r²SCAN+rVV10 run on BaMg2SnBi in P4/nmm finished: formation energy = -0.62 eV atom⁻¹
rev-vdW-DF2 run on thorium nitride chloride in P4/nmm finished: mass per unit volume = 8.10 g/cc, energy relative to competing phases = -295 meV atom⁻¹
r2SCAN run on Ca2WO5 in P21/c finished: clamped-ion permittivity ε∞ computed with the r2SCAN functional = 4.15
HSE06 run on Ba2Mn2SbPF2 in P4mm finished: computed Eg = 1.32 eV
r²SCAN+rVV10 run on InSn2Br5 in I4/mcm finished: computed EP at the smallest direct gap = 0.00 eV
anisotropic Eliashberg theory in r²SCAN run on KTa2S4 in Pmm2 finished: Tc within anisotropic Migdal-Eliashberg theory at the r2SCAN level = 3.9 K
r²SCAN+rVV10 run on Y6NiI10 in P-1 finished: m*_DOS,e = 1.40 m0, smallest principal value of the conduction-band effective mass tensor = 0.63 m0, effective electron mass mn* in the direction of largest mass = 1.28 m0, energy separation to the next conduction band at the CBM = 0.80 eV, hole DOS mass = 2.44 m0, hole effective mass in the lightest direction = 0.98 m0
r2SCAN run on cesium dibromoiodide in R-3m finished: magnetic moment = 0.00 μB per atom